Simulation summary

When HfTaGe2Si2 [C2, no. 5] is calculated with PBE, the average Ta-site bond length (10 nearest neighbors) is 2.815 Å.